Computed values

Within r2SCAN+rVV10, the reaction Si-O + NH3 → Si-NH2 + H-O of one molecule with one Si-O bond in low-k organosilicate glass (SiCOH) with a 2:3 CH3:Si ratio (Si27C18O45H54 supercell) (at the top of the barrier, where Si bonded to 3 O and 1 C is attacked and O bonded to 2 Si (bond angle 130°) leaves, for one 1.64 Å bond chosen for a low TS) (remark: the glass is a bond-switching model) is found to have a Bader charge on the attacked Si atom of 3.13 e, a QTAIM charge of the leaving O atom of -1.55 e, a net Bader charge on the reacting molecule's N of -1.47 e and a Bader charge on the transferred H atom of 0.56 e.